Calculated properties

formula & symmetry & theory & result \\
\hline
Ge$_2$SnS$_2$Se & Cm, monoclinic & HSEsol & calculated energy band gap 0.41 eV \\
AuRb$_2$Cl & P4/mmm, tetragonal & DFT (PBEsol) & lowest optical-branch frequency at the BZ center (negative for an imaginary mode) 53.62 cm-1; orientationally averaged electronic relative permittivity ε$_r$,∞ 4.255; long-wavelength index of refraction (isotropic average) 2.063; optical birefringence (extraordinary minus ordinary) -0.240 \\